Within rev-vdW-DF2, 2L WSSe (SWSe–SeWS, AbA BcB stacking) (site letters run upward, cations lowercase and anions uppercase, external field D/ε0 measured along the upward surface normal, nuclei fixed) (remark: not checked against measurements) is found to have a theoretical bandgap at an external field of 2 V/nm of 1.372 eV.

Within rev-vdW-DF2, a 4-layer stack of H-MoTe2 in AbA BcB AbA BcB stacking (site letters run upward, cations lowercase and anions uppercase, external field D/ε0 measured along the upward surface normal, nuclei fixed) (remark: not checked against measurements) is found to have a theoretical bandgap at an external field of 2 V/nm of 0.631 eV.

Within DFT-LDA, the AbA BcB AbA polytype of 3-layer WSe$_2$ (site letters run upward, cations lowercase and anions uppercase, external field D/ε0 measured along the upward surface normal, nuclei fixed) (remark: not checked against measurements) is found to have a theoretical bandgap at an external field of 2 V/nm of 1.031 eV.